Computed values

According to HSE06, germanium incorporated on the oxygen sublattice in Li₂O (No. 225) (1 in 16) (remark: doubtful: the k-mesh, or the interpolation on it, may be too coarse) has a computed HOMO-LUMO gap of 0.398 eV. According to revM06, stannite SnCdCu₂S₄ has a computed HOMO-LUMO gap of 2.675 eV. According to WC, carbon incorporated on the oxygen sublattice in rutile PbO₂ (1 in 16) has a computed HOMO-LUMO gap of 0.000 eV. At the LDA level, a neutral germanium-site vacancy (site 4 of 6) in Ge₁₁Si (No. 5) (48-atom cell) shows a computed HOMO-LUMO gap of 0.000 eV. According to LDA, cadmium incorporated on the gallium sublattice (site 2 of 3) in ordered In₀.₆₂₅Ga₀.₃₇₅P₀.₆₂₅Sb₀.₃₇₅ (No. 1) (1 in 6) has a computed HOMO-LUMO gap of 0.000 eV. At the r2SCAN+D3(BJ) level, Bi2O2Te (I4/mmm) shows a computed HOMO-LUMO gap of 0.176 eV. According to HSE06, neutral antimony on the gallium site (site 2 of 4) in Ga₄In₂PSb₅ (No. 156) (48-atom cell) has a computed HOMO-LUMO gap of 0.050 eV. At the rVV10 level, W substituting for Sb in SnSb2Te4 (R-3m) (1 in 8) shows a computed HOMO-LUMO gap of 0.046 eV. At the HSE06 level, a neutral Ge vacancy in VGeO4 (I-4) (30-atom cell) shows a computed HOMO-LUMO gap of 3.031 eV, a total magnetization of the cell of 1 μ_B and a largest atomic spin magnetic moment of 0.800 μ_B. At the HSE06 level, Ni substituting for Ag in Ag2HgGeSe2Te2 (C2) (1 in 8) (remark: doubtful: the cell isn't fully relaxed) shows a computed HOMO-LUMO gap of 0.000 eV, a total magnetization of the cell of 1.5 μ_B and a largest atomic spin magnetic moment of 1.189 μ_B. According to r2SCAN+rVV10, tin incorporated on the arsenic sublattice (site 1 of 3) in Al₆PAs₅ (No. 21) (1 in 10) has a computed HOMO-LUMO gap of 0.000 eV. At the PBEsol level, a neutral hydrogen-site vacancy (site 1 of 2) in CuKH₂ (No. 12) (32-atom cell) shows a computed HOMO-LUMO gap of 0.000 eV. At the DD-PBE0 level, a neutral fluorine-site vacancy in PdK₂F₄ (No. 123) (28-atom cell) shows a computed HOMO-LUMO gap of 6.017 eV, a total magnetization of the cell of 1 μ_B and a largest atomic spin magnetic moment of 0.693 μ_B. At the AM05 level, ordered In₀.₆₂₅Al₀.₃₇₅As₀.₇₅Sb₀.₂₅ (No. 1) shows a computed HOMO-LUMO gap of 0.189 eV. At the MS0 level, a neutral sulfur-site vacancy in SnGe₂STe₂ (No. 156) (24-atom cell) shows a computed HOMO-LUMO gap of 0.000 eV. At the r2SCAN level, ZnHg₇AsTe₇ (No. 8) (middle pair) shows a computed HOMO-LUMO gap of 0.000 eV. According to HSE06, Al₂Ru₃La₅ (No. 199) has a computed HOMO-LUMO gap of 0.000 eV. According to r2SCAN+D3(BJ), carbon incorporated on the nitrogen sublattice (site 3 of 4) in InSc₆N₇ (No. 139) (14.3% C) has a computed HOMO-LUMO gap of 0.000 eV. According to HSE06, chlorine incorporated on the sulfur sublattice (4-fold site) in NaAsS₂ (No. 9) (1 in 16) has a computed HOMO-LUMO gap of 1.037 eV, a total magnetization of the cell of 1 μ_B and a largest atomic spin magnetic moment of 0.328 μ_B. According to HSE06, lead incorporated on the aluminum sublattice in AlGa₃BAs₅ (No. 44) (1 in 5) has a computed HOMO-LUMO gap of 0.000 eV. According to HSE06+D3(BJ), N substituting for S in ZrSn2SSe5 (Cm) (16.7% N) has a computed HOMO-LUMO gap of 0.000 eV. At the PBEsol level, sulfur incorporated on the phosphorus sublattice (site 2 of 2) in In₈N₃P₂As₃ (No. 6) (1 in 4) shows a computed HOMO-LUMO gap of 0.000 eV. At the HSE06 level, neutral indium on the gallium site (site 3 of 4) in Ga₄InNAs₄ (No. 8) (30-atom cell) shows a computed HOMO-LUMO gap of 0.155 eV. According to HSEsol, VSrO₃ (No. 11) has a computed HOMO-LUMO gap of 2.390 eV and a largest atomic spin magnetic moment of 0.795 μ_B. At the LC-ωPBE level, a neutral oxygen-site vacancy (site 3 of 3) in NbLi₅O₅ (No. 15) (44-atom cell) shows a computed HOMO-LUMO gap of 6.125 eV. At the PBE0 level, WCuBa₂O₆ (No. 139) shows a computed HOMO-LUMO gap of 3.768 eV and a largest atomic spin magnetic moment of 0.796 μ_B. According to HSE06, ordered Ta₀.₅Nb₀.₅As₀.₅P₀.₅ (No. 1) has a computed HOMO-LUMO gap of 0.000 eV. According to HLE17, a neutral Se vacancy (next to 4 Pb and 2 Sn) in Pb2SnS2Se (Pm) (24-atom cell) has a computed HOMO-LUMO gap of 0.193 eV. According to SOGGA11-X, a neutral native oxygen interstitial in H₄CoO₂Br₂ (No. 12) (27-atom cell) has a computed HOMO-LUMO gap of 6.501 eV, a total magnetization of the cell of 9 μ_B and a largest atomic spin magnetic moment of 2.727 μ_B. According to DD-r2SCANH, chlorine incorporated on the selenium sublattice (next to 1 Cr, 3 Na and 2 Sc) in CrScNa₂Se₄ (No. 10) (1 in 16) has a computed HOMO-LUMO gap of 1.023 eV, a total magnetization of the cell of 13 μ_B and a largest atomic spin magnetic moment of 3.706 μ_B. At the PBEsol level, substitutional bismuth in BC8 Si (3.12% Bi) shows a computed HOMO-LUMO gap of 0.000 eV. At the MS-PBEl level, phosphorus incorporated on the sulfur sublattice (next to 1 Cu, 1 Hf and 2 Sc) in HfCuScS₄ (No. 74) (1 in 16) shows a computed HOMO-LUMO gap of 0.000 eV.